{"compound": "nickel monophosphide", "space_group": "Pbca", "method": "r²SCAN", "density [g/cm³]": 5.96, "energy above competing phases [meV/atom]": 17, "cohesive energy [eV/atom]": 4.49, "states at Fermi level [per eV per atom]": 0.29}